KPa3P4 (space group R-3m, No. 166) | DFT (r2SCAN) | calculated band gap: 0.00 eV